PBEsol ΔSCF on r2SCAN+rVV10 geometries gives a surface Co atom (bonded to 9 Co, and to Cl of the adsorbate; 0.1 Å above the adsorbate-free surface's top heavy atom; one of 7 alike) beside the adsorbed product of the step MoCl4* → MoCl3* + Cl* (earlier: MoCl5 dissociates at its bond to Cl) on bare Co(0001) slab (coverage 1.19 per nm²) (remark: its lab check passed, but had no case like this; the product may have lower forms; about the mean of a spin-split line) a Co 2p3/2 core-level shift with respect to the substrate line of -0.21 eV.